Computed values

elemental manganese(0001) [R3̄m, no. 166] (9.9 Å film) was studied in GGA-PBEsol, where its E_vac − EF equals 5.1 eV. Experimentally, Mn (I-43m) has a work function of 4.1 eV (photoelectric).